Computed values

[DFT-HSE06] Ba2Pd2Ag (C2/c): calculated band gap Eg = 0.00 eV
[WC] triclinic AlSe2 (No. 1), on the lattice of GaSe2: calculated band gap Eg = 0.95 eV
[evGW0@r2SCAN] monoclinic AlLiSiGeO6 (No. 3), +0.5% biaxial strain in the (010) plane: calculated band gap Eg = 7.91 eV
[B3PW91] rhombohedral WY6S12 (No. 148): calculated band gap Eg = 1.65 eV
[optB88-vdW] MnFePtCo (Imm2): calculated band gap Eg = 0.00 eV
[DFT-PBEsol] tetragonal SnPbAl2Rb2 (No. 99), +4.5% shear strain between [110] and [001]: calculated band gap Eg = 0.00 eV
[revM06] triclinic C18H4F4N4S4 (No. 2), at 2 GPa: calculated band gap Eg = 3.15 eV
[DFT-HSE06] tetragonal TiRu4W3 (No. 139): calculated band gap Eg = 0.00 eV
[rVV10] triclinic C14H14Cl2CdN2O (No. 2): calculated band gap Eg = 1.86 eV
[evGW@r2SCAN] rhombohedral Cd4SnTe5 (No. 160): calculated band gap Eg = 1.31 eV
[mBJ] K2BaMnV2O8 (P-3m1), -1% biaxial strain in the (11-20) plane: calculated band gap Eg = 2.29 eV
[DFT-HSE06] Cd5SSeTe3 (Cm): calculated band gap Eg = 1.21 eV